Computed values

Within DFT-HSE06, the (100) facet of CoLaSr in #63 (slab thickness = 5.9 Å) (remark: doubtful: it includes the strain energy of another functional's geometry) is found to have a surface energy per unit area of 0.3 J/m².
Within TM, a film, in (110) orientation, of VNb4C5 (slab thickness ca. 9 Å, Miller indices {321} in the underlying cubic lattice, Mo substitution at the outermost Nb positions) is found to have a density of states within about 0.2 eV of the Fermi energy of 0.489 states/eV per atom.
Within HISS, the (001) surface of V2TiO5 in Cmcm (9.7 Å film) is found to have a net magnetic moment μ of 0.5 μB/atom.
A neutral Zr vacancy (site 1 of 3) in Zr3Ta2Ti3Si8 in Pm (32-atom cell) was studied in GAM, where its density of states within about 0.4 eV of the Fermi energy equals 0.432 states/eV per atom.
Within BEEF-vdW, the (001) facet of BiGdO4 in #14 (slab thickness = 11.6 Å) (remark: doubtful: it includes the strain energy of another functional's geometry) is found to have a surface energy per unit area of 1.1 J/m².
Within DFT-PBEsol, Ba4SbS2 in #63 (remark: without LO-TO splitting) is found to have a highest phonon wavenumber at q = 0 (without LO–TO splitting) of 208 1/cm.
Within HISS+SOC, the (110) surface of CaLaAuZn in F-43m (10.3 Å film) is found to have a density of states within about 0.2 eV of the Fermi energy of 0.645 states/eV per atom.
Within DFT-r2SCAN, a neutral Ru vacancy (site 2 of 2) in Ti8Ru3Pd in P4/mmm (48-atom cell) is found to have an average outward displacement of the defect's nearest neighbors of -0.009 Å and a maximum change in position of a host atom of 0.082 Å.
Within DFT-HSE06, the (100) surface of Th2NBiO in I-4m2 (4.1 Å film) is found to have an ionization potential (IP) of 2.6 eV.
Ga3CuHf3 in #12 was studied in vdW-DF-cx, where its density of states within about 0.4 eV of the Fermi energy equals 0.570 states/eV per atom.
Within DFT-r2SCAN, silicon incorporated on the germanium sublattice in CoIrFe4Ge2 in #115 (substituted fraction x = 1/8) is found to have a density of states within about 0.4 eV of the Fermi energy of 0.547 states/eV per atom, a spin polarization P close to the Fermi level of -26.00 %, a cell spin magnetic moment of 45.28 Bohr magnetons and a maximum local spin moment of 2.970 Bohr magnetons.
Within DFT-PBEsol, the (001) facet of Ga6Ti5Hf in #71 (slab thickness = 17.9 Å) is found to have a density of states within about 0.2 eV of the Fermi energy of 0.804 states/eV per atom.
The (100) facet of NiCaSb2 in #129 (slab thickness = 8.6 Å) was studied in DFT (LDA) (remark: doubtful), where its electron work function equals 4.1 eV.
Pt3YAs in #107 was studied in N12, where its density of states within about 0.4 eV of the Fermi energy equals 0.457 states/eV per atom.
Within DFT-HSE06, the (10-10) facet of Sn5NiY3 in #189 (slab thickness = 19.9 Å) is found to have a density of states within about 0.2 eV of the Fermi energy of 0.392 states/eV per atom.
Within DFT-r2SCAN, nitrogen incorporated on the sulfur sublattice (next to 3 Cd and 3 Pb) in SnCd2Pb2S5 in #166 (substituted fraction x = 1/20) (remark: doubtful: the cells may differ in a second way, such as a distortion that only some of them made, so their differences needn't come from the stated change) is found to have a computed maximum gap around the Fermi energy of 0.827 eV.